Experiment gives ZnO (P63mc) a thermal conductivity of 54 W/(m K) (single crystal, along c, 300 K). Experiment gives ZnO (wurtzite, P63mc) a thermal conductivity of 60 W/(m K) (in the basal plane).
Q: What does Boltzmann equation in PET-MAD, on a structure that the potential relaxed and DFT didn't give for ZnO in P4<sub>2</sub>/mnm (temperature: 300)?
A: The share of the lattice thermal conductivity that is tunnelling between modes at 300 K by the Boltzmann equation in a learned potential is 0.68 %, the share of the heat-carrying phonons' scattering that is by four-phonon collisions at 300 K by the Boltzmann equation in a learned potential is 10.9 %, the free path beyond which half of the heat is carried at 300 K by the Boltzmann equation in a learned potential is 107.2 nm, the lattice thermal conductivity along a at 300 K by the Boltzmann equation in a learned potential is 26.25 W/(m K), the lattice thermal conductivity along b at 300 K by the Boltzmann equation in a learned potential is 26.25 W/(m K) and the lattice thermal conductivity along c at 300 K by the Boltzmann equation in a learned potential is 33.49 W/(m K).

Q: What does Boltzmann equation in PET-MAD, on a structure that the potential relaxed and DFT didn't give for LiBe<sub>2</sub>GaTe<sub>4</sub> in I-42m (temperature: 300)?
A: The share of the lattice thermal conductivity that is tunnelling between modes at 300 K by the Boltzmann equation in a learned potential is 0.54 %, the share of the heat-carrying phonons' scattering that is by four-phonon collisions at 300 K by the Boltzmann equation in a learned potential is 9.5 %, the free path beyond which half of the heat is carried at 300 K by the Boltzmann equation in a learned potential is 152.3 nm, the lattice thermal conductivity along a at 300 K by the Boltzmann equation in a learned potential is 14.09 W/(m K), the lattice thermal conductivity along b at 300 K by the Boltzmann equation in a learned potential is 14.09 W/(m K) and the lattice thermal conductivity along c at 300 K by the Boltzmann equation in a learned potential is 15.94 W/(m K).

Task: estimate the Boltzmann equation in PET-MAD, on a structure that the potential relaxed and DFT didn't result for Ir<sub>2</sub>Te<sub>3</sub> in R-3c (temperature: 300).
Answer: share of the lattice thermal conductivity that is tunnelling between modes at 300 K by the Boltzmann equation in a learned potential 0.88 %, share of the heat-carrying phonons' scattering that is by four-phonon collisions at 300 K by the Boltzmann equation in a learned potential 4.2 %, free path beyond which half of the heat is carried at 300 K by the Boltzmann equation in a learned potential 64.1 nm, lattice thermal conductivity along a at 300 K by the Boltzmann equation in a learned potential 11.01 W/(m K), lattice thermal conductivity along b at 300 K by the Boltzmann equation in a learned potential 11.01 W/(m K) and lattice thermal conductivity along c at 300 K by the Boltzmann equation in a learned potential 12.07 W/(m K)

Q: What does Boltzmann equation in PET-MAD, on a structure that the potential relaxed and DFT didn't give for Cs3BiTe3 in P213 (temperature: 300)?
A: The share of the lattice thermal conductivity that is tunnelling between modes at 300 K by the Boltzmann equation in a learned potential is 47.87 %, the share of the heat-carrying phonons' scattering that is by four-phonon collisions at 300 K by the Boltzmann equation in a learned potential is 12.2 %, the free path beyond which half of the heat is carried at 300 K by the Boltzmann equation in a learned potential is 7.7 nm, the lattice thermal conductivity along a at 300 K by the Boltzmann equation in a learned potential is 0.15 W/(m K), the lattice thermal conductivity along b at 300 K by the Boltzmann equation in a learned potential is 0.15 W/(m K) and the lattice thermal conductivity along c at 300 K by the Boltzmann equation in a learned potential is 0.15 W/(m K).

Q: What does Boltzmann equation in PET-MAD, on a structure that the potential relaxed and DFT didn't give for NaCu<sub>3</sub>HfSe<sub>4</sub> in P-43m (temperature: 300)?
A: The share of the lattice thermal conductivity that is tunnelling between modes at 300 K by the Boltzmann equation in a learned potential is 12.80 %, the share of the heat-carrying phonons' scattering that is by four-phonon collisions at 300 K by the Boltzmann equation in a learned potential is 13.6 %, the free path beyond which half of the heat is carried at 300 K by the Boltzmann equation in a learned potential is 13.2 nm, the lattice thermal conductivity along a at 300 K by the Boltzmann equation in a learned potential is 1.05 W/(m K), the lattice thermal conductivity along b at 300 K by the Boltzmann equation in a learned potential is 1.05 W/(m K) and the lattice thermal conductivity along c at 300 K by the Boltzmann equation in a learned potential is 1.05 W/(m K).

Task: estimate the Boltzmann equation in PET-OMat, on a structure that the potential relaxed and DFT didn't result for PbFe<sub>2</sub>O<sub>4</sub> in Ama2 (temperature: 300).
Answer: share of the lattice thermal conductivity that is tunnelling between modes at 300 K by the Boltzmann equation in a learned potential 29.35 %, share of the heat-carrying phonons' scattering that is by four-phonon collisions at 300 K by the Boltzmann equation in a learned potential 23.3 %, free path beyond which half of the heat is carried at 300 K by the Boltzmann equation in a learned potential 2.6 nm, lattice thermal conductivity along a at 300 K by the Boltzmann equation in a learned potential 1.43 W/(m K), lattice thermal conductivity along b at 300 K by the Boltzmann equation in a learned potential 1.09 W/(m K) and lattice thermal conductivity along c at 300 K by the Boltzmann equation in a learned potential 0.94 W/(m K)

Task: estimate the Boltzmann equation in PET-MAD, on a structure that the potential relaxed and DFT didn't result for Cu2ZnTiTe4 in No. 111 (temperature: 300).
Answer: share of the lattice thermal conductivity that is tunnelling between modes at 300 K by the Boltzmann equation in a learned potential 2.00 %, share of the heat-carrying phonons' scattering that is by four-phonon collisions at 300 K by the Boltzmann equation in a learned potential 23.7 %, free path beyond which half of the heat is carried at 300 K by the Boltzmann equation in a learned potential 70.2 nm, lattice thermal conductivity along a at 300 K by the Boltzmann equation in a learned potential 3.79 W/(m K), lattice thermal conductivity along b at 300 K by the Boltzmann equation in a learned potential 3.79 W/(m K) and lattice thermal conductivity along c at 300 K by the Boltzmann equation in a learned potential 0.81 W/(m K)

Q: What does Boltzmann equation in PET-OMat, on a structure that the potential relaxed and DFT didn't give for PrBr<sub>3</sub> in P6<sub>3</sub>/m (temperature: 300)?
A: The share of the lattice thermal conductivity that is tunnelling between modes at 300 K by the Boltzmann equation in a learned potential is 16.11 %, the share of the heat-carrying phonons' scattering that is by four-phonon collisions at 300 K by the Boltzmann equation in a learned potential is 7.2 %, the free path beyond which half of the heat is carried at 300 K by the Boltzmann equation in a learned potential is 6.4 nm, the lattice thermal conductivity along a at 300 K by the Boltzmann equation in a learned potential is 0.75 W/(m K), the lattice thermal conductivity along b at 300 K by the Boltzmann equation in a learned potential is 0.75 W/(m K) and the lattice thermal conductivity along c at 300 K by the Boltzmann equation in a learned potential is 1.74 W/(m K).